Simulation summary

PBEsol predicts that KNaCdSnS4 in I-4, #82 (strained +2.25% in shear between [100] and [001]) has a CBM effective mass of 0.28 m_e.
optB88-vdW predicts that Ge2STe in R3m, #160 (ε_biax = +1.5% in the (0001) plane, all other strains zero) has a strain energy of 4.021 meV/atom and a ⟨σ_∥⟩ (tension positive) of 1.615 GPa.